Computed values

crystal  symmetry  case  theory  remark  result
a-Si3N4 surface bearing 4.3 NH2 groups and 4.3 NH groups per nm²  -  reaction N-H* + MoO2Br2 → N-MoO2Br* + HBr at a full inhibitor layer of acetic acid (bound by AcOH + NH2* → C2H3O2* + NH3; 4.3 per nm²), less one molecule per cell,, in-plane cell area 1.16 nm², pressure of the gas 10 Pa  transition-state theory on rev-vdW-DF2//r2SCAN+rVV10  not checked against measurements; its edge-sharing tetrahedra may be unusually reactive; one patch of a glass that a learned potential made; the slab has a lower form; with estimated vibrations  log10 of the net rate per site in s⁻¹, ignoring competing reactions (250 °C) -2.1; log10 of the net rate per site in s⁻¹, ignoring competing reactions (400 °C) -1.9; log10 of the net rate per site in s⁻¹, ignoring competing reactions (550 °C) -1.6
Pmmn Cu3Al(100) with one adsorbed O atom per cell  -  92 Å² surface cell, with the a axis shorter than b  r2SCAN  -  mean Al-O bond length between added atoms and the substrate 1.74 Å; mean Cu-O bond length between added atoms and the substrate 1.94 Å
gas-phase reaction GeCl3(NHtBu) → GeCl3(NH2) + Me2C=CH2  -  -  PBE0-D3(BJ)  -  magnitude of the transition state's imaginary frequency 1184 cm-1; C-H distance in the transition state (breaking bond) 1.222 Å; N-C distance in the transition state (breaking bond) 2.390 Å; N-H distance in the transition state (forming bond) 1.577 Å
GaN  -  Mg interstitial, q = +2, n_def = 1 × 10²⁰ cm⁻³, no scattering by free carriers  PBEsol (partly with r2SCAN force constants) + T-matrix and Boltzmann transport  the same calculation in r2SCAN missed its lab check on dopants that give free carriers; the defect's scattering is probably a little low  mean phonon-defect scattering rate (1 THz) 0.050 ns⁻¹; mean phonon-defect scattering rate (1.5 THz) 0.29 ns⁻¹; mean phonon-defect scattering rate (2 THz) 1.1 ns⁻¹; mean phonon-defect scattering rate (3 THz) 12 ns⁻¹; mean phonon-defect scattering rate (4 THz) 110 ns⁻¹; mean phonon-defect scattering rate (6 THz) 110 ns⁻¹
GaP  -  H-on-P substitution, charge state +2, off-center H, free-carrier scattering neglected, defect concentration 1×10²⁰ cm⁻³  r2SCAN + T-matrix and Boltzmann transport  this method missed its lab check on dopants that give free carriers; the defect's scattering is probably a little low; rough, as an atom is too loosely held to be harmonic  mean phonon-defect scattering rate (0.5 THz) 0.17 ns⁻¹; mean phonon-defect scattering rate (1 THz) 3.7 ns⁻¹; mean phonon-defect scattering rate (1.5 THz) 37 ns⁻¹; mean phonon-defect scattering rate (2 THz) 170 ns⁻¹; mean phonon-defect scattering rate (3 THz) 91 ns⁻¹
RhScSi2  Pnma  r²SCAN geometry, b < a < c setting  PBEsol  -  product ρλ of resistivity and mean free path (constant mean free path, along a) 38.2 ×10⁻¹⁶ Ω m²; product ρλ of resistivity and mean free path (constant mean free path, along b) 22.1 ×10⁻¹⁶ Ω m²; product ρλ of resistivity and mean free path (constant mean free path, along c) 126 ×10⁻¹⁶ Ω m²; product ρλ of resistivity and mean free path (constant mean free path, from the conductivity's mean over directions) 37.8 ×10⁻¹⁶ Ω m²
monolayer SnSe2 on a polar monolayer of α-In2Se3-type In2S3  -  1×1 on 1×1 cells, the polar layer strained to fit, the polar layer's dipole towards SnSe2, which lies on its fourfold side  optB86b-vdW  not checked against measurements  valence band offset (SnSe2's edge minus the polar layer's) -0.454 eV; valence band edge of SnSe2 relative to the vacuum below the polar layer -7.543 eV; conduction band edge of SnSe2 relative to the vacuum below the polar layer -6.805 eV
NH on the (10-11) surface of ruthenium  -  -  optB88-vdW//rev-vdW-DF2  the same calculation in rev-vdW-DF2 missed its lab check  formation energy (against NH3(g) and H2(g)) -0.95 eV
dried a-SiO2 slab with a free OH coverage of 1.4 nm⁻² and strained Si exposed at the surface  -  P atom (bonded to 3 O and C) of intact adsorbed BuPO3H2, adsorbate coverage of 0.69 per nm²  r2SCAN ΔSCF on r2SCAN+rVV10 geometries  not checked against measurements; one small patch, and a learned potential made the glass; the surface is metastable, as it has a lower form; at best metastable, as a reacted form is lower  core-level P 2p3/2 binding-energy shift (relative to P bonded to 3 O and C in gaseous BuPO3H2) 1.36 eV; initial-state part of the P 2p3/2 shift (relative to P bonded to 3 O and C in gaseous BuPO3H2) 2.27 eV; final-state (screening) part of the P 2p3/2 shift (relative to P bonded to 3 O and C in gaseous BuPO3H2) -0.91 eV
aqueous [Ru(C2H6O7P2)(H2O)4]⁺  -  octahedral, doublet, ligand bound by 2 phosphoryl O, protonated at alcohol O and phosphoryl O ×2; ligand, in any protonation state: 1-hydroxyethane-1,1-diphosphonate  ωB97M-V/SMD//B3LYP-D4 with no outer waters  -  intrinsic atomic orbital charge on Ru 1.39 e; intrinsic atomic orbital charge on the 1-hydroxyethane-1,1-diphosphonate ligand -1.14 e; mean intrinsic atomic orbital charge per water ligand 0.19 e; intrinsic atomic orbital charge on the most positive H 0.452 e; spin population on Ru 0.91
gas-phase dissociative electron attachment e⁻ + AsMe2(NCO) → AsMe2 + NCO⁻  -  -  ωB97M-V//ωB97X-D3(BJ)  not checked against measurements  thermochemical threshold energy at 0 K 0.00 eV
rutile-structured SnO2(110) after surface fluorination to 9.3 F/nm²  -  ligand transfer F* + AlCl(CH3)2 → CH3* + AlFCl(CH3), which hands CH3 to a top Sn atom (originally bonded to 5 O and 1 F), A = 1.29 nm² per surface cell  r2SCAN+rVV10  other bonds change too; sensitive to the slab's thickness  zero-point correction to the transition-state energy (relative to the separated reactants) 0.02 eV; zero-point correction to the reaction energy (from the separated reactants to the separated products) 0.03 eV
acid hydrolysis of the Si–O bond in the SiO2 cluster model Si(OSiH3)(OH)2-OSiH3 by aqueous H3O⁺  -  3 extra explicit H2O, [etchant] = 1 M, associative pathway  DLPNO-CCSD(T)/CBS//B3LYP-D4 plus ωB97M-V/SMD solvation  this method missed its lab check; probably too high, as the hydronium must stay beside the bond  Gibbs energy of the product complex relative to the separated reactants (25 °C) 58.0 kJ/mol
ZB Al0.67Sc0.33N containing 16.7% gallium (cation basis)  -  zero pressure, one Al24Sc16Ga8N48 SQS  LDA  -  lattice constant a 4.514 Å
4H-CSi  P6_3mc  C self-interstitial, total magnetic moment 1 μB for q = +1 and 2 μB for q = 0  HSE06  the spin is unsure; from an extrapolated curve; such barriers missed their lab check, and real ones can be far lower  classical capture barrier from the configuration-coordinate curves (hole capture at charge 0) 0.88 eV
GeFBr⁻ formation by electron attachment to gas-phase GeFBr2 with loss of a neutral bromine atom  -  -  PBE0-D3(BJ)//ωB97X-D3(BJ)  not checked against measurements  thermochemical threshold energy at 0 K 0.17 eV
the gas-phase reaction WOF4 → WOF3 + F  -  -  optB88-vdW//PBE0-D3(BJ)  -  reaction enthalpy at 298 K 567.1 kJ/mol
one Ag atom filling a monovacancy 4.6 Å beneath the Pt(111) surface  -  -  rev-vdW-DF2  -  height of Ag above the clean surface's top atoms -4.57 Å; displacement of Ag from the lattice site 0.01 Å; distance from Ag to the nearest Pt 2.79 Å; Bader charge of Ag 0.26 e; largest displacement of a host atom 0.04 Å
first intermediate in the aqueous cleavage of the Si-N bond of Si(OH)3-N(SiH3)2 (a cluster model of silicon nitride) by HF with H3PO4  -  3 further explicit waters, etchant at 1 mol/L, its parts already together, associative path; at this point: adduct  ωB97M-V/SMD//B3LYP-D4  -  Si-N Wiberg bond order (bond to the leaving group) 0.73; intrinsic atomic orbital charge on the central Si 1.86 e; intrinsic atomic orbital charge on the leaving N -1.32 e; Si-F Wiberg bond order (new bond) 0.47
SiCl3CH3(ads) → CH3(ads) + SiCl3(ads) on Ir(111)  -  -  RPBE//rev-vdW-DF2  not checked against measurements  reaction energy (each species adsorbed separately) -0.66 eV
CaCu4In  F-43m  r2SCAN-optimized geometry  HSE06  -  mean Fermi velocity 7.39 ×10⁵ m/s
lone Mo adatom on the Ge-alloyed Co(0001) surface, with Ge in 25% of top-layer sites  -  -  r2SCAN+rVV10  this method missed its lab check on metal adatoms; functionals disagree on its spin; the added element's arrangement is assumed  adsorption energy from the free atom (negative if bound) -2.521 eV
In3Rh2Ti3  P-62m  r2SCAN-optimized geometry  PBEsol + Boltzmann transport with a constant mean free path  not checked against measurements  transverse orbital magnetoresistance Δρ/ρ (averaged over three axes, with field times mean free path at 100 T nm) 2.0 %; transverse orbital magnetoresistance Δρ/ρ (averaged over three axes, with field times mean free path at 1000 T nm) 64 %; longitudinal orbital magnetoresistance Δρ/ρ (averaged over three axes, with field times mean free path at 100 T nm) 0.60 %; longitudinal orbital magnetoresistance Δρ/ρ (averaged over three axes, with field times mean free path at 1000 T nm) 9.2 %
gaseous ZnS  -  name: zinc monosulfide  ωB97M-V//ωB97X-D3(BJ)  not checked against measurements  vertical ionization energy 8.57 eV; adiabatic ionization energy 8.52 eV; vertical electron affinity 2.31 eV; anion vertical detachment energy 2.39 eV
HCl-adsorbed InP(110) (surface density 4.1 HCl nm⁻², no preadsorbed species)  -  removal of one surface atom as InCl(g), A = 1.47 nm² per surface cell  HSE06//r2SCAN+rVV10  not checked against measurements; an upper bound  removal energy (at the easiest site found, with any ligands taken from the surface) 3.02 eV
adsorbed CH2CN on Ni/Si-terminated NiSi(111)  -  -  r2SCAN+rVV10//rev-vdW-DF2  the same calculation in rev-vdW-DF2 missed its lab check  formation energy (against CH4(g), NH3(g) and H2(g)) 2.19 eV
amorphous multicomponent oxide with In, Ga and Zn cations in a mole ratio of 1:3:2  -  Ga atom (bonded to 4 O; 2.47 Å from the defect) at an O vacancy holding one H (charge -1; as H on metal; the missing O was bonded to 1 In, 1 Ga and 1 Zn; nearest metals Zn at 1.8 Å, In at 2.3 Å, Ga at 2.8 Å, Zn at 3.2 Å and Ga at 3.5 Å)  HSE06 on r2SCAN geometries  such values missed their lab check; a learned potential made the glass; metals trap two of the electrons, and in HSE06 such forms are almost never as stable as charge +1; includes a lasting rearrangement of the glass  quadrupole coupling C_Q of ⁷¹Ga 21.5 MHz
one Pt atom filling a monovacancy 2.2 Å beneath the Ti(0001) surface  -  -  r2SCAN+rVV10 on rescaled rev-vdW-DF2 geometries  the same calculation in rev-vdW-DF2 missed its lab check on pure metals; magnetic, but relaxed without spin  substitution energy (Pt taken from solid Pt, Ti returned to solid Ti) -1.67 eV; segregation energy (from the like site 4.5 Å deep, negative if this site is favored) 0.24 eV
gas-phase dissociative ionization e⁻ + MoCl3(PMe3) → MoCl3 + PMe3⁺ + 2 e⁻  -  -  r2SCAN-D4//ωB97X-D3(BJ)  not checked against measurements; a ground state's spin is unsure  thermochemical threshold energy at 0 K 9.03 eV
the aqueous cleavage of the Ga-O bond of Ga(OH)2(H2O)-OGa(OH)2(H2O) (a cluster model of Ga2O3) by F⁻  -  3 further explicit waters, etchant at 1 mol/L, a path on which the metal first binds the new group  r2SCAN-D4/SMD//B3LYP-D4  this method missed its lab check; the change with temperature is unreliable; the metal has fewer neighbors than in many solids, so may react far more easily than its film; the metal may hold too few waters; ωB97M-V's barriers on metals are below measured ones; forms with a further bridge, which can be much lower, were left out  log10 of the Eyring rate per bond in s⁻¹ (80 °C, 1 mol/L of etchant) 8.6
amorphous multicomponent oxide with In, Ga and Zn cations in a mole ratio of 3:1:2  -  O atom (bonded to 3 In and 1 Ga; 3.34 Å from the defect) at an O vacancy holding two H (charge +2; as one H on metal and a hydroxyl; the missing O was bonded to 2 In, 1 Ga and 1 Zn; nearest metals In at 2.0 Å, In at 2.2 Å, Ga at 2.2 Å, Zn at 2.9 Å and Ga at 3.4 Å)  HSE06 on r2SCAN geometries  such values missed their lab check; a learned potential made the glass; the sign means little, as η is near 1  quadrupole coupling C_Q of ¹⁷O -3.57 MHz
amorphous multicomponent oxide with In, Ga and Zn cations in a mole ratio of 2:3:1  -  O atom (bonded to 2 Ga and 1 Zn; 2.98 Å from the defect) at interstitial H (charge -1; as H on metal; nearest metals Zn at 1.6 Å, Ga at 2.6 Å, Ga at 2.7 Å, Ga at 3.1 Å and Ga at 3.1 Å)  r2SCAN  such values missed their lab check; a learned potential made the glass; usually not the lowest form at this charge  quadrupole coupling C_Q of ¹⁷O -3.93 MHz; field-gradient asymmetry η 0.77